monoclinic MoSeTe [C2/m, monoclinic], nanosheet, 2 layers by rev-vdW-DF2 → cleavage energy E<sub>cl</sub> 0.36 J/m²
monoclinic Sn<sub>2</sub>S<sub>3</sub>Se [Pm, monoclinic], nanosheet, 1 layer by PET-OMat-S+D3(BJ) (machine-learned potential) → cleavage energy E<sub>cl</sub> 0.32 J/m²
hexagonal NbOSe [P6<sub>3</sub>mc, hexagonal], nanosheet, 1 layer by LDA → cleavage energy E<sub>cl</sub> 0.16 J/m²
SnSSe [C2/m], sheet, 1 layer by LDA → cleavage energy E<sub>cl</sub> 0.21 J/m²
rhombohedral InGaSe<sub>3</sub> [R3m, rhombohedral], nanosheet, 1 layer by PBE+D3(BJ) → cleavage energy E<sub>cl</sub> 0.37 J/m²
rhombohedral Zr<sub>2</sub>N<sub>2</sub>ClBr [R3m, rhombohedral], nanosheet, 3 layers by LDA → cleavage energy E<sub>cl</sub> 0.16 J/m²
rhombohedral MoPBr [R3m, rhombohedral], nanosheet, 2 layers by PBE+D3(BJ) → cleavage energy E<sub>cl</sub> 1.12 J/m²
monoclinic HfSnS<sub>4</sub> [C2/m, monoclinic], nanosheet, 1 layer by PBE+D3(BJ) → cleavage energy E<sub>cl</sub> 0.34 J/m²
trigonal Mg<sub>2</sub>H<sub>2</sub>O<sub>3</sub> [P-3m1, trigonal], nanosheet, 2 layers by rev-vdW-DF2 → cleavage energy E<sub>cl</sub> 0.39 J/m²
β-GaS [P6<sub>3</sub>/mmc, hexagonal], nanosheet, 2 layers by LDA → cleavage energy E<sub>cl</sub> 0.14 J/m²
tetragonal CaHBr [P4/nmm, tetragonal], nanosheet, 3 layers by r2SCAN+D3(BJ) → cleavage energy E<sub>cl</sub> 0.30 J/m²
α-GeSe, nanosheet, 4 layers by rev-vdW-DF2 → cleavage energy E<sub>cl</sub> 0.50 J/m²
1T-SnSe2 [P-3m1], sheet, 1 layer by PET-OMat-S+D3(BJ) (machine-learned potential) → cleavage energy E<sub>cl</sub> 0.37 J/m²
YGaSe3 [P3m1], sheet, 2 layers by CHGNet 0.3.0+D3(BJ) (machine-learned potential) → cleavage energy E<sub>cl</sub> 0.31 J/m²
alpha-ZrNBr, nanosheet, 1 layer by MACE-MPA-0+D3(BJ) (machine-learned potential) → cleavage energy E<sub>cl</sub> 0.21 J/m²
tetragonal PbO [P4/nmm, tetragonal], nanosheet, 2 layers by rVV10 → cleavage energy E<sub>cl</sub> 0.46 J/m²